DFT results

Within revTPSS, Cr4BC (Fdd2) (remark: doubtful: it includes the strain energy of another functional's geometry) is found to have an energy of mixing from Cr2B and Cr2C in the Fddd structure of -18.98 meV/atom.